When In2Mg3Se6 (R3) is calculated with r²SCAN+rVV10, the D_calc is 4.24 g/cm^3, the formation energy ΔEcp relative to the most competing phases is 34 meV per atom and the cohesive energy is 3.52 eV/atom.
When beta-Zr2N2S is calculated with r2SCAN meta-GGA, the D_calc is 5.52 g/cm^3, the formation energy ΔEcp relative to the most competing phases is -181 meV per atom and the cohesive energy is 6.75 eV/atom.